DFT results

Within ωB97M-V/SMD//B3LYP-D4, the aqueous Si(NH<sub>2</sub>)(OH)<sub>2</sub>-OSiH<sub>3</sub> + HF reaction (Si–O cleavage, silicon oxynitride cluster model) (3 added explicit waters, c(etchant) = 1 mol/L, along the associative path) (remark: this method missed its lab check; probably overstates the barrier, as another protonated group would leave first) is found to have a Δ‡G at 25 °C (greatest increase from the reactants or any preceding local minimum) of 75.5 kJ/mol, a log10 k (Eyring, per bond, k in s⁻¹, 25 °C, 1 M etchant) of -0.4 and a decimal logarithm of the second-order Eyring rate coefficient per bond in dm³ mol⁻¹ s⁻¹ at 25 °C and infinite dilution of 7.3.
Within rev-vdW-DF2, the reaction CH2CH* → CH2* + CH* on Si-terminated PtSi(011) (axes b < a < c) is found to have a d<sub>TS</sub>(C–C) of the breaking bond of 2.14 Å, an imaginary frequency of the transition state (magnitude, rigid slab) of 417 cm-1, a net adsorbate charge at the transition state from Bader analysis of -1.46 e and a ZPE(TS) − ZPE(reactant state) of -0.08 eV.
a vacancy of S beside a vacancy of S in the same plane in free-standing monolayer GeS (puckered) was studied in DFT-HSE06 (remark: the same atoms are lower as another defect; such values missed their lab check), where its donor level (1+/0) above E<sub>v</sub> equals 0.82 eV, its donor level (1+/0) below E<sub>c</sub> equals 1.64 eV, its ε(+1/0) − E<sub>vac</sub> equals -4.77 eV, its acceptor level (0/1-) above E<sub>v</sub> equals 1.92 eV, its acceptor level (0/1-) below E<sub>c</sub> equals 0.54 eV and its ε(0/-1) − E<sub>vac</sub> equals -3.67 eV.
Within rev-vdW-DF2, solid Nb(C9H20N3)(NMe2)4 (C9H20N3 has SMILES CCN=C([N-]C(C)(C)C)N(C)C) (P21/c molecular solid, 4 f.u. in each primitive cell, hypothetical packing borrowed from the analogous tantalum compound) is found to have a mean bond length ⟨d(Nb–N)⟩ of 2.128 Å, a closest intermolecular H···H contact of 2.17 Å, a shortest intermolecular C···H distance of 2.84 Å and a closest intermolecular C···C contact of 3.52 Å.
Within ωB97M(2)//PBE0-D3(BJ), the gas-phase reaction Mo(NH2)6 → Mo(NH2)5 + NH2 (remark: not checked against measurements) is found to have a bond dissociation energy at 298 K (as an enthalpy) of 169.3 kJ/mol.
The initial uptake of HfCl4 after the inhibitor butanethiol (100 Pa; a full layer wherever it stays) on wurtzite CoO(0001) with 5.7 bridging OH per nm² (a model of cobalt's native oxide) versus amorphous SiO2 with 4.1 OH per nm² (precursor at 10 Pa) was studied in transition-state theory on r2SCAN+rVV10 (no better than guessing on published processes) (remark: this method missed its lab check on sticking probabilities; first steps on ideal surfaces, not a film's selectivity; one patch of a glass that a learned potential made; the limits are for a further step that takes 1 s or no time; the slab has a lower form; this approach missed its lab check on selectivity; uptake on oxidised Co may be too low), where its lower limit of log10 of the uptake rate on oxidised Co over that on SiO<sub>2</sub> at 150 °C equals -39.0, its lower limit of log10 of the uptake rate on oxidised Co over that on SiO<sub>2</sub> at 250 °C equals -32.5, its lower limit of log10 of the uptake rate on oxidised Co over that on SiO<sub>2</sub> at 350 °C equals -28.0, its upper limit of the base-10 logarithm of the uptake rate on oxidised cobalt relative to SiO<sub>2</sub> at 150 °C equals -36.1, its upper limit of the base-10 logarithm of the uptake rate on oxidised cobalt relative to SiO<sub>2</sub> at 250 °C equals -30.1 and its upper limit of the base-10 logarithm of the uptake rate on oxidised cobalt relative to SiO<sub>2</sub> at 350 °C equals -26.0.
the aqueous oxidation of the Si-H bond of Si(OSiH3)3-H (a cluster model of silicon's native oxide) by ClO⁻ (3 more waters included explicitly, 1 mol dm⁻³ etchant, oxidation proceeds stepwise) was studied in LC-ωPBE-D3(BJ)/SMD//B3LYP-D4 (remark: this method missed its lab check), where its Δ‡G at 25 °C (greatest increase from the reactants or any preceding local minimum) equals 93.7 kJ/mol and its log10 k (Eyring, per bond, k in s⁻¹, 25 °C, 1 M etchant) equals -3.6.
Within r2SCAN with a full core hole, an O atom (neighbours Ga at 1.85 Å (which has 5 O), In at 2.03 Å (4 O), In at 2.14 Å (6 O)) in a-InGaZnO (In:Ga:Zn = 4:1:1) (pristine, quenched model 2, 1 eV broadening, energies calibrated against the measured ZnO peak) (remark: not checked against measurements; a learned potential made the glass) is found to have a peak absorption cross section at the oxygen K edge (1st peak out of 3) of 1.05 Mb, a σ<sub>abs</sub> at O K-edge peak 2 of 3 of 0.75 Mb and an O K-edge XANES peak cross-section (peak 3 of 3) of 0.62 Mb.
Within DFT (LDA), polar orthorhombic ZrO<sub>2</sub> (space group 29) with cation-site In at 6.25% and compensating O vacancies on 1.56% of the O sublattice (biaxially strained (-2%) (001) film, one Zr<sub>30</sub>In<sub>2</sub>O<sub>63</sub> special quasi-random supercell, monodomain state, direction 1 the long axis and direction 3 the polar axis, with P measured from fluorite) (remark: not checked against measurements) is found to have a C11 of 436 GPa, a C22 of 391 GPa, a C33 of 413 GPa, a C23 of 156 GPa, a C13 of 152 GPa and a C12 of 207 GPa.
Within PBE0-D3(BJ) on r2SCAN+rVV10 geometries, one N2 molecule in porous methylated silica glass (SiCOH) containing two CH3 groups per three Si (modeled by Si<sub>27</sub>C<sub>18</sub>O<sub>45</sub>H<sub>54</sub>) (at one supercell's bottleneck, with a closest N–H contact of 2.87 Å and its centre 2.82 Å from the nearest atom of the empty host) (remark: not checked against measurements; the glass is a bond-switching model; a lower path may be missing; the top is approximate, as no saddle converged) is found to have an activation energy for permeation, from the gas phase to the top of the easiest path through the glass of -0.13 eV and an E<sub>TS</sub> − E<sub>min</sub> for diffusion (TS: highest point of the easiest path through the glass, min: lowest-energy site) of 0.08 eV.
Within DFT-HSE06, Y on Al's site in wurtzite AlN (P63mc) (neutral) is found to have a d(Y–N) for the 3 closest N atoms of 2.13 Å, a spring constant along the Y–N axis for each of the 3 nearest N atoms of 12.5 eV/Å², a 4th shortest Y–N interatomic distance of 2.19 Å and a k<sub>stretch</sub>(Y–N) for the 4th nearest N of 9.3 eV/Å².
Within RPBE at r2SCAN's lattice, Pt on Si's site next to interstitial O in diamond cubic Si (Fd-3m) (charge +1, Cs symmetry, local vibrational mode: the highest of 2, an asymmetric Si-O-Si stretch) is found to have a harmonic wavenumber for a supercell of 64 lattice sites with single-k-point sampling of 1075 cm-1.